DFT results

Crystal  Symmetry  Case  Functional  Remark  Result  lab value
ordered In0.4Ga0.6As  Imm2  biaxial ε∥ = +1%, (001) plane  DFT (PBEsol)  -  computed energy band gap 0.00 eV  In0.4Ga0.6As (alloy, F-43m): band gap 0.9 eV (polycrystal, direct, n-type, extrapolated to 0 K, optical absorption)
NaCdF3  Pm-3m  -  DFT (r2SCAN)  -  ΔHf -2.48 eV atom⁻¹  -
VNi  P4/mmm  -  DFT-LDA  -  density of electronic states g(E) within roughly 0.2 eV on either side of the Fermi level 0.896 states/eV per atom; Fermi-surface average of vF 3.793 10⁵ m/s  -
Cr8Co6PdPt  P2/m  -  DFT (PBEsol)  -  bulk modulus B 219 GPa  -
FePt2Ni4  C2/m  -  PET-OMat-S (machine-learned potential)  -  Voigt–Reuss–Hill shear modulus 90.55 GPa; Hill Young's modulus EH 233.9 GPa; polycrystalline Poisson's ratio ν (Hill average) 0.291; polycrystalline P-wave velocity 4.837 km/s; isotropic aggregate VS 2.624 km/s; θD^el 377.8 K  -
NbVPd10  C2/m  -  DFT (r2SCAN)  -  mass density 11.14 g cm⁻³; nearest-neighbor distance averaged over all atoms 2.721 Å; lattice parameter a 7.866 Å; unit-cell edge length b 7.871 Å; unit-cell parameter c 6.140 Å; lattice parameter β (conventional cell) 108.7 deg  -
Mg2Be2S3Te  Pmmm  -  PET-OMat-S (machine-learned potential)  without LO-TO splitting  highest optical phonon frequency at Γ 406 cm^-1  -
CsCl-type VRu  -  under 12 GPa  DFT (r2SCAN)  -  density of electronic states g(E) within roughly 0.2 eV on either side of the Fermi level 1.449 states/eV per atom; Fermi-surface average of vF 3.407 10⁵ m/s  -
Co2PdNi4  I4mm  -  MACE-MPA-0 (machine-learned potential)  without LO-TO splitting  highest optical phonon frequency at Γ 253 cm^-1  -
C8H4N2S2  P21/c  -  r2SCAN+D3(BJ)  -  lattice parameter a 3.837 Å; unit-cell edge length b 15.95 Å; unit-cell parameter c 6.980 Å; mass density 1.736 g cm⁻³; nearest-neighbor distance averaged over all atoms 1.264 Å; lattice parameter β (conventional cell) 120.5 deg  -
ZnMoO3  R-3  -  DFT (PBEsol)  -  average volume per atom 10.6 Å³/atom  -
Co2NiCu4  P1  -  DFT (r2SCAN)  -  density of electronic states g(E) within roughly 0.2 eV on either side of the Fermi level 0.604 states/eV per atom; spin polarization near the Fermi level -51.87 %; largest local magnetic moment (spin contribution) 1.897 μB  -